Computed values

Crystal  Symmetry  Method  Result
orthorhombic Ba3SrBi2  Immm  GGA-PBE  density of states within about 0.2 eV of the Fermi level 0.479 states/eV per atom
cubic Ba2ZrSnO6  Fm-3m  DFT-LDA  volume 14 Å³/atom